Computed values

Calculations on a metal-ferroelectric-metal stack of (001)-oriented P4mm PbZr0.5Ti0.5O3 and Ir(001) electrodes at zero bias (16 cation planes thick, ending in (Zr,Ti)O2 below and PbO above, ordered alloy, fcc Ir strained to fit the film, abrupt single-domain model, polarized away from the top interface, at the interface that the polarization points away from) with r2SCAN+rVV10 (remark: not checked against measurements) yield a distance between the film's outermost cation plane and the first electrode plane of 2.60 Å, a buckling of the first electrode layer of 0.19 Å, a Q_Bader/A of the electrode's nearer half of 1.13 e/nm², a mean O Bader charge (outermost O sites of the film) of -1.10 e and a largest outward offset of the film's O from its terminal cation layer of 0.60 Å. Calculations on a ferroelectric Pca2_1 Hf0.5Zr0.5O2(001) film sandwiched between Ti-terminated TiN(111) electrodes under short-circuit conditions (8 cation planes thick, ordered alloy, rock-salt TiN strained to fit the film, abrupt single-domain model, polarization counted from cubic fluorite, with W in place of all the outermost cations and 1 O added for each outermost cation at its top interface, polarized away from the top interface, at the interface that the polarization points toward) with r2SCAN+rVV10 (remark: not checked against measurements; the film became distorted at an interface; the film reconstructed here) yield a distance between the film's outermost cation plane and the first electrode plane of 2.65 Å, a buckling of the first electrode layer of 0.19 Å, a Q_Bader/A of the electrode's nearer half of 5.88 e/nm², a mean O Bader charge (outermost O sites of the film) of -1.41 e and a largest outward offset of the film's O from its terminal cation layer of 1.57 Å. Calculations on a shorted capacitor of polar (Pca21) HfO2 (111) between Pd(111) electrodes (6 cation planes thick, fcc Pd strained to fit the film, abrupt single-domain model, polarization counted from cubic fluorite, at the interface that the polarization points toward) with r2SCAN+rVV10 (remark: not checked against measurements) yield a distance between the film's outermost cation plane and the first electrode plane of 2.73 Å, a buckling of the first electrode layer of 0.28 Å, a Q_Bader/A of the electrode's nearer half of -1.23 e/nm², a mean O Bader charge (outermost O sites of the film) of -1.25 e and a largest outward offset of the film's O from its terminal cation layer of 0.81 Å. Calculations on the Pt(111)/Pca2_1-Hf0.5Zr0.5O2(111)/Pt(111) junction in short circuit (6 cation planes thick, ordered alloy, fcc Pt strained to fit the film, abrupt single-domain model, polarization counted from cubic fluorite, with Si in place of all the outermost cations at its top interface, polarized toward the top interface, at the interface that the polarization points away from) with r2SCAN+rVV10 (remark: not checked against measurements; an electrode reconstructed) yield a distance between the film's outermost cation plane and the first electrode plane of 3.00 Å, a buckling of the first electrode layer of 0.11 Å, a Q_Bader/A of the electrode's nearer half of 0.17 e/nm², a mean O Bader charge (outermost O sites of the film) of -1.21 e and a largest outward offset of the film's O from its terminal cation layer of 1.05 Å. Calculations on a shorted metal-ferroelectric-metal structure of Pca2_1 Hf0.5Zr0.5O2(001) with Mo(110) as top and bottom electrodes (8 cation planes thick, ordered alloy, bcc Mo strained to fit the film, abrupt single-domain model, polarization counted from cubic fluorite, with Hf in place of all the outermost cations at its top interface, polarized toward the top interface, at the interface that the polarization points away from) with r2SCAN+rVV10 (remark: not checked against measurements) yield a distance between the film's outermost cation plane and the first electrode plane of 2.79 Å, a buckling of the first electrode layer of 0.27 Å, a Q_Bader/A of the electrode's nearer half of 3.07 e/nm², a mean O Bader charge (outermost O sites of the film) of -1.24 e and a largest outward offset of the film's O from its terminal cation layer of 1.48 Å. With r2SCAN+rVV10, we obtain for a wurtzite Al0.67Sc0.33N (0001) film on a Pt(111) bottom contact and under an Au(111) top contact, electrodes shorted (8 cation planes thick, ordered alloy with zigzag chains of the rarer cation, fcc Pt and fcc Au strained to fit the film, abrupt single-domain model, polarized toward the top interface, at the interface that the polarization points away from) (remark: not checked against measurements) a distance between the film's outermost cation plane and the first electrode plane of 2.56 Å, a buckling of the first electrode layer of 0.40 Å, a Q_Bader/A of the electrode's nearer half of 0.47 e/nm², a mean N Bader charge (outermost N sites of the film) of -1.84 e and a largest outward offset of the film's N from its terminal cation layer of 0.49 Å. Calculations on a parallel-plate capacitor of wurtzite-type Al0.67Sc0.33N(0001) with both Mo(110) plates grounded (8 cation planes thick, ordered alloy with zigzag chains of the rarer cation, bcc Mo strained to fit the film, abrupt single-domain model, with 1/3 H added for each outermost cation at its top interface, polarized away from the top interface, at the interface that the polarization points away from) with r2SCAN+rVV10 (remark: not checked against measurements) yield a distance between the film's outermost cation plane and the first electrode plane of 2.65 Å, a buckling of the first electrode layer of 0.27 Å, a Q_Bader/A of the electrode's nearer half of 4.76 e/nm², a mean H Bader charge (outermost H sites of the film) of -0.45 e, a mean N Bader charge (outermost N sites of the film) of -2.00 e and a largest outward offset of the film's H from its terminal cation layer of 1.94 Å. Calculations on a ferroelectric Pca2_1 HfO2(001) film sandwiched between Ti-terminated TiB2(0001) electrodes under short-circuit conditions (8 cation planes thick, AlB2-type TiB2 strained to fit the film, abrupt single-domain model, polarization counted from cubic fluorite, at the interface that the polarization points away from) with r2SCAN+rVV10 (remark: not checked against measurements) yield a distance between the film's outermost cation plane and the first electrode plane of 2.80 Å, a buckling of the first electrode layer of 0.11 Å, a Q_Bader/A of the electrode's nearer half of 6.04 e/nm², a mean O Bader charge (outermost O sites of the film) of -1.40 e and a largest outward offset of the film's O from its terminal cation layer of 1.59 Å. With r2SCAN+rVV10, we obtain for a shorted capacitor of polar (Pca21) Hf0.5Zr0.5O2 (001) between W(110) electrodes (8 cation planes thick, ordered alloy, bcc W strained to fit the film, abrupt single-domain model, polarization counted from cubic fluorite, with Mg in place of all the outermost cations and 1 O removed for each outermost cation at its top interface, polarized toward the top interface, at the interface that the polarization points away from) (remark: not checked against measurements; the film became distorted at an interface) a distance between the film's outermost cation plane and the first electrode plane of 2.81 Å, a buckling of the first electrode layer of 0.23 Å, a Q_Bader/A of the electrode's nearer half of 3.38 e/nm², a mean O Bader charge (outermost O sites of the film) of -1.25 e and a largest outward offset of the film's O from its terminal cation layer of 1.50 Å.